With Tersoff (force field), we obtain for rhombohedral ordered Si0.5Ge0.5 (R-3m, No. 166) a frequency of the lowest Γ-point optical mode (negative values denote imaginary frequencies) of 142.6 cm⁻¹.
With PET-MAD-S 1.6 (machine-learned potential), we obtain for tetragonal MoTiN (I-4m2, No. 119) (under uniaxial strain of -1% in the [001] direction) a V/N of 12 Å^3/atom.
With DFT-PBEsol, we obtain for HfTaNbC3 (P3m1) a density of states within about 0.2 eV of the Fermi energy of 0.281 states/eV per atom.
With BLYP, we obtain for orthorhombic SnNi (Pnma, No. 62) (under uniaxial strain of -2.25% in the [001] direction) a calculated electronic band gap of 0.0 eV.
With DFT-PBE, we obtain for orthorhombic CdB4Ge (Pmmm, No. 47) a V/N of 11 Å^3/atom.
Calculations on orthorhombic Ga2B2N3As (Pmm2, No. 25) (pressurized to 2 GPa) with DFT (LDA) yield a directional harmonic mean hole mass ⟨1/m_h*⟩⁻¹ of 1.088 m_e.
With GFN1-xTB (tight binding), we obtain for 24R-SiC (R3m) (+1% biaxial strain in the (0001) plane) an electron effective mass m* of 0.61 m_e. As measured, unstrained SiC (phase not stated) has an electron mass of 0.6 m_e.
With GFN1-xTB (tight binding), we obtain for W4S3Se5 (P3m1) (P3m1 order with 10% unlike pairs) a calculated electronic band gap of 1.4 eV.
With DFT-PBEsol, we obtain for monoclinic GeSi6C (Pm, No. 6) (under uniaxial strain of +0.8% in the [010] direction) a maximum first-shell bond length around carbon of 2.080 angstrom and a mean transverse strain ε_trans of -0.174 %.
With SevenNet-0 (machine-learned potential), we obtain for cubic CdLi6Cl8 (Fm-3m, No. 225) a V/N of 19 Å^3/atom.
With DFT-PBEsol, we obtain for orthorhombic AlInMgO4 (Imma, No. 74) (under uniaxial strain of +2% in the [001] direction) a directional harmonic mean hole mass ⟨1/m_h*⟩⁻¹ of 1.488 m_e, a strain energy of 2.071 meV per atom and a uniaxial stress (tension positive) of 3.132 GPa.
With EAM (force field), we obtain for L12 PdAu3 (Pm-3m) a V/N of 16 Å^3/atom.
Calculations on In4PAsSb2 (P3m1) (-2.25% biaxial strain in the (0001) plane) with MACE-MPA-0+D3(BJ) (machine-learned potential) yield a V/N of 30 Å^3/atom.
With HSE06@PBE, we obtain for monoclinic AlInO3 (Cm, No. 8) a calculated electronic band gap of 3.6 eV.
With DFT (LDA), we obtain for Mo4S3Se3Te2 (Pm) a V/N of 20 Å^3/atom.
Calculations on monoclinic ordered Ge0.25Si0.75O2 (C2, No. 5) (under uniaxial strain of -0.8% in the [100] direction) with DFT-PBEsol yield a directional harmonic mean hole mass ⟨1/m_h*⟩⁻¹ of 2.419 m_e.
With DFT-PBEsol, we obtain for orthorhombic GaCuSSe (Pmm2, No. 25) a heat of formation of -0.5 eV/atom.
With SevenNet-l3i5 (machine-learned potential), we obtain for Sr3Nb2SnO9 (P-3m1) (remark: without LO-TO splitting) a top zone-centre optical mode of 717 cm⁻¹.
Calculations on tetragonal ordered AlP0.5As0.5 (P-4m2, No. 115) (keeping the Ga2PAs lattice) with DFT-PBEsol yield a frequency of the lowest Γ-point optical mode (negative values denote imaginary frequencies) of 82.11 cm⁻¹.
Calculations on tetragonal SnTiBa2O6 (P4/mmm, No. 123) (under uniaxial strain of +3% in the [110] direction) with LAK yield a strain energy of 9.471 meV per atom and a uniaxial stress (tension positive) of 7.739 GPa.
Calculations on 1T-hafnium diselenide ((0001) biaxial strain, ε = +1.6%) with B3PW91 yield a calculated electronic band gap of 1.5 eV. Measurements on unstrained HfSe2 (P-3m1) find a band gap of 1.1 eV.
Calculations on rhombohedral In2NAs (R3m, No. 160) ((0001) biaxial strain, ε = -0.8%) with DFT-PBE yield an out-of-plane strain ε_⊥ for the (0001) orientation of 0.523 %.
Calculations on monoclinic In3PAsSb (Cm, No. 8) with PBE+D4 yield a calculated electronic band gap of 0.0 eV.
With DFT (r2SCAN), we obtain for tetragonal PbSnSeTe (P4/mmm, No. 123) (uniaxial ε_[001] = +3%, ε_⊥ = 0) a strain energy of 9.605 meV per atom and a uniaxial stress (tension positive) of 3.111 GPa.